DFT results

- TiNbB2 (Amm2): r2SCAN lightness in the CIE L*a*b* color space 75, CIELAB a* 2, color parameter b* 4, CIELAB chroma 5
- CdAu2O4 (I4_1/a): r2SCAN computed Eg^dir 1.74 eV, computed Eg (with SOC) 1.75 eV
- Ag14AuTe (Amm2): r2SCAN average QTAIM atomic volume of Ag 17.5 Å3, average QTAIM atomic volume of Au 20.5 Å3, average QTAIM atomic volume of Te 22.5 Å3
- CsHgAsS3 (P2_1/c): r2SCAN r2SCAN gap without SOC 2.25 eV